Crystal & Symmetry & Theory & Remark & Result \\
\hline
Ag5Hg2Cl9 & C2/m & r²SCAN & - & phonon frequency with the largest IR intensity 141 cm^-1; maximum IR mode intensity 354 km/mol per formula unit; ΣI_IR/V (all modes) 3.62 km/mol per Å³; relative contribution of the strongest band to the total infrared intensity 25 %; maximum phonon frequency ω$_{max}$ at the Gamma point (no NAC) 366 cm^-1 \\
K$_{3}$O$_{12}$U$_{4}$ & P4mm, #99 & PBEsol+U & with a line 96% as strong at 422 cm⁻¹ & phonon frequency with the largest IR intensity 492 cm^-1 \\
(Br2)(NH3)2 & R-3m & r2SCAN+D4 & - & phonon frequency with the largest IR intensity 3559 cm^-1; maximum IR mode intensity 486 km/mol per formula unit; ΣI_IR/V (all modes) 17.09 km/mol per Å³; maximum phonon frequency ω$_{max}$ at the Gamma point (no NAC) 3559 cm^-1 \\
trifluorophosphine sulfide & Pnma, #62 & r2SCAN+D4 & - & phonon frequency with the largest IR intensity 949 cm^-1; maximum IR mode intensity 501 km/mol per formula unit; ΣI_IR/V (all modes) 13.84 km/mol per Å³; maximum phonon frequency ω$_{max}$ at the Gamma point (no NAC) 1011 cm^-1 \\
As$_{2}$Os$_{3}$P$_{4}$ & Pnnm, #58 & r²SCAN & - & phonon frequency with the largest IR intensity 281 cm^-1; maximum IR mode intensity 1202 km/mol per formula unit; ΣI_IR/V (all modes) 46.77 km/mol per Å³; relative contribution of the strongest band to the total infrared intensity 18 %; maximum phonon frequency ω$_{max}$ at the Gamma point (no NAC) 497 cm^-1 \\
BrCl$_{3}$Pd$_{2}$ & P$\bar{1}$, #2 & r2SCAN+rVV10 & - & phonon frequency with the largest IR intensity 319 cm^-1; maximum IR mode intensity 163 km/mol per formula unit; ΣI_IR/V (all modes) 2.73 km/mol per Å³; maximum phonon frequency ω$_{max}$ at the Gamma point (no NAC) 322 cm^-1 \\
rhodium(III) oxide hydroxide & Pmn2$_{1}$, #31 & r²SCAN & - & phonon frequency with the largest IR intensity 1753 cm^-1; maximum IR mode intensity 3471 km/mol per formula unit; ΣI_IR/V (all modes) 202.14 km/mol per Å³; maximum phonon frequency ω$_{max}$ at the Gamma point (no NAC) 1753 cm^-1 \\
kesterite Cu2ZnGeS4 & I-4 & r²SCAN & - & phonon frequency with the largest IR intensity 359 cm^-1; maximum IR mode intensity 485 km/mol per formula unit; ΣI_IR/V (all modes) 11.50 km/mol per Å³; relative contribution of the strongest band to the total infrared intensity 28 %; maximum phonon frequency ω$_{max}$ at the Gamma point (no NAC) 367 cm^-1 \\
IrSSn & P2$_{1}$/c, #14 & GGA-PBEsol & - & phonon frequency with the largest IR intensity 172 cm^-1; maximum IR mode intensity 233 km/mol per formula unit; ΣI_IR/V (all modes) 17.79 km/mol per Å³; relative contribution of the strongest band to the total infrared intensity 24 %; maximum phonon frequency ω$_{max}$ at the Gamma point (no NAC) 428 cm^-1 \\
(POCl3)(Cl2) & P21/m & r2SCAN+D4 & with a line 83% as strong at 572 cm⁻¹ & phonon frequency with the largest IR intensity 1263 cm^-1 \\
potassium trichlorogermanate & P2$_{1}$2$_{1}$2$_{1}$, #19 & r2SCAN+rVV10 & - & phonon frequency with the largest IR intensity 248 cm^-1; maximum IR mode intensity 162 km/mol per formula unit; ΣI_IR/V (all modes) 6.16 km/mol per Å³; relative contribution of the strongest band to the total infrared intensity 20 %; maximum phonon frequency ω$_{max}$ at the Gamma point (no NAC) 311 cm^-1 \\
butter of arsenic & Pnma, #62 & r2SCAN+D4 & - & phonon frequency with the largest IR intensity 340 cm^-1; maximum IR mode intensity 209 km/mol per formula unit; ΣI_IR/V (all modes) 4.61 km/mol per Å³; maximum phonon frequency ω$_{max}$ at the Gamma point (no NAC) 404 cm^-1 \\
KSbS2 & Cc & r2SCAN+rVV10 & with a line 95% as strong at 141 cm⁻¹ & phonon frequency with the largest IR intensity 284 cm^-1 \\
kesterite-type copper zinc silicon selenide & - & r2SCAN+rVV10 & - & phonon frequency with the largest IR intensity 388 cm^-1; maximum IR mode intensity 696 km/mol per formula unit; ΣI_IR/V (all modes) 8.94 km/mol per Å³; relative contribution of the strongest band to the total infrared intensity 47 %; maximum phonon frequency ω$_{max}$ at the Gamma point (no NAC) 393 cm^-1 \\
S2O2Cl5 & R3 & r2SCAN+D4 & - & phonon frequency with the largest IR intensity 1129 cm^-1; maximum IR mode intensity 881 km/mol per formula unit; ΣI_IR/V (all modes) 18.97 km/mol per Å³; maximum phonon frequency ω$_{max}$ at the Gamma point (no NAC) 1129 cm^-1 \\